DFT results

With DFT-LDA, we obtain for V2ScYO8 [I-4, #82] a volume of 10.6 Å³/atom.
Calculations on Mn2GeTe4 [I-42m, #121] with SevenNet-l3i5 (machine-learned potential) (remark: doubtful: it relaxed to a cell whose proportions differ from the given one's by over 8%) yield a formation energy of -0.08 eV/atom.
Calculations on ScRhNi2 [P4/mmm] with r²SCAN (remark: without LO-TO splitting) yield a highest zone-center phonon of 272 cm-1.
With r²SCAN, we obtain for CdHgS2 [R3m] (at 6 GPa) a computed band gap of 0.57 eV.
With MACE-MPA-0 (machine-learned potential), we obtain for Y2Hf2Ru3Ir [I4mm] a volume of 18.5 Å³/atom.
With DFT-LDA, we obtain for IrZrGe [P-62m, #189] (remark: doubtful: it includes the strain energy of another functional's geometry) a formation energy of -0.93 eV/atom.
Calculations on IrNbTa2 [Fm-3m, #225] with SevenNet-0 (machine-learned potential) yield a volume of 17.0 Å³/atom.
Calculations on Hg4CdMg2S7 [R3m, #160] ((0001)-plane biaxial strain: +1.5%) with HSE yield a volume of 25.4 Å³/atom.
With r²SCAN, we obtain for Al4P3Sb [R3m, #160] a formation energy of -0.56 eV/atom.
Calculations on chalcopyrite CdSiAs2 [I-42d] (+2% biaxial strain in the (100) plane, other dimensions held) with PET-MAD-S 1.6 (machine-learned potential) yield a lowest optical phonon at the zone centre (negative if imaginary) of 57.44 cm⁻¹.
Calculations on Sb2Te5 [Fdd2, #43] (using the As2Te5 cell parameters) with GGA-PBEsol yield a computed smallest direct gap of 0.624 eV.
With r2SCAN+rVV10+SOC, we obtain for PbNa2GeSe4 [Cm, #8] ((010)-plane biaxial strain: +2.25%) a volume of 25.2 Å³/atom.